compound; space group; case; method; remark; surface energy σ [J m⁻²]
CsDySb₂Te₅; Pnma, No. 62; (100) face; r2SCAN+rVV10; -; 0.37
SbNOF₆; P1, No. 1; (111) face; r2SCAN+rVV10; may be polar; 0.31
Mg₅Si₃; I4/mcm, No. 140; (102) face; PBEsol; -; 0.82
TlGe₂BO₆; I4₁/a, No. 88; (100) face; r²SCAN; -; 0.51